Calculated properties

| Compound | Symmetry | Functional | Remark | Formation enthalpy [eV atom⁻¹] |
|---|---|---|---|---|
| Ni2P2Zr | I4/mmm, No. 139 | SCAN | doubtful: it includes the strain energy of another functional's geometry | -0.9 |